Calculations on Rh4SbTe3 (P6_3/mmc, No. 194) with r²SCAN yield a volume of 20 Å³/atom.
Calculations on Hf2TaC (P63/mmc) with r²SCAN yield a density of 13.70 g/cm³, an energy above competing phases of 109 meV/atom, a cohesive energy of 7.55 eV/atom and a states at Fermi level of 0.81 per eV per atom.
Calculations on LaNiMn2N3 (Immm) with r²SCAN (remark: the magnetic order is undecided) yield a largest atomic moment of 2.89 μB, a magnetisation of 0.00 T, a size of the spin polarisation at Fermi level of 0.00 % and a lead of parallel spins over the best other order of -115 meV per magnetic atom.
With r2SCAN+U, we obtain for Cu3Cs2SbF11 (Pm, No. 6) a volume of 17 Å³/atom.